diamond cubic Si (Fd-3m), Pt on Si's site next to Te on Si's site, charge +1, spin 1/2, about Cs symmetry, nucleus: Si with 1 Pt at 2.32 Å and 3 Si at 2.33 to 2.41 Å, 2.32 Å from the atom with the most spin, mean of 2 alike
functional: r²SCAN on HSE06 geometries
remark: the isotropic part lacks core polarization
Si-29 contact hyperfine constant: -20.6 MHz
anisotropic ²⁹Si hyperfine constant b (A∥ = a + 2b): -5.76 MHz

4H-SiC, O in an interstitial position complexed with a Si-on-C antisite, 4H polytype, charge -1, spin 1/2, on the hexagonal site of C, about Cs symmetry, nucleus: Si with 1 O at 1.82 Å, 3 C at 1.89 to 1.90 Å and 1 Si at 2.24 Å, 2.24 Å from the atom with the most spin
functional: HSE06
remark: this charge is never the stable one; the isotropic part lacks core polarization
Si-29 contact hyperfine constant: -68.8 MHz
anisotropic ²⁹Si hyperfine constant b (A∥ = a + 2b): -22.4 MHz